Simulation summary

With r²SCAN+rVV10, we obtain for C₁₅H₉F₃O₂ (P2₁, #4) an average Bader volume of C of 9.9 Å^3, an average Bader volume of H of 6.2 Å^3, an average Bader volume of O of 17.5 Å^3 and an average Bader volume of F of 15.5 Å^3. With DFT-r2SCAN, we obtain for Mg₄Pt₅Ga (P4/mmm, #123) (remark: metallic, and in good metals electrons carry most of the heat) a bulk modulus divided by modulus of rigidity of 2.46, a longitudinal wave velocity of 4.25 km s⁻¹, a shear-wave speed c_s of 2.18 km s⁻¹, a Debye-averaged speed of sound of 2.45 km s⁻¹, a Debye temperature θ_D of 293 K and a lower limit of lattice thermal conductivity of 0.78 W/mK. Calculations on C17H13F3O2S (P-1) with DFT-HSE06 yield a calculated VBM–CBM gap of 3.50 eV. With r²SCAN+rVV10, we obtain for C₄₆H₂₆Cl₆ (P-1, #2) an effective mass of electrons along the crystallographic b axis of 0.082 m_e.